PBEsol gives scheelite-type barium tungstate (biaxially strained by +2% in the (100) plane) an energy relative to the unstrained cell of 2.484 meV/atom and a mean in-plane stress, positive in tension of 1.447 GPa.